Simulation summary

We ran DFT-r2SCAN on K3NpO4(O2) (space group P21/c) and found that its 3p orbital population per K atom (occupied states) is 6.0, its mean energy of the filled potassium 3p states measured from the valence band edge is -12.60 eV, its 6d orbital population per Np atom (occupied states) is 1.7, its mean energy of the filled neptunium 6d states measured from the valence band edge is -3.84 eV, its 5f orbital population per Np atom (occupied states) is 3.6 and its mean energy of the filled neptunium 5f states measured from the valence band edge is -2.45 eV.
When Pd2Ni6LaCaB2 (space group P6/mmm, hexagonal) is calculated with DFT-r2SCAN, the interband part of Im ε(ω) at a photon energy of 0.5 eV is 56, the interband part of Im ε(ω) at a photon energy of 0.75 eV is 47, the interband part of Im ε(ω) at a photon energy of 1 eV is 46, the interband part of Im ε(ω) at a photon energy of 1.25 eV is 40, the interband part of Im ε(ω) at a photon energy of 1.5 eV is 27 and the interband part of Im ε(ω) at a photon energy of 2 eV is 21.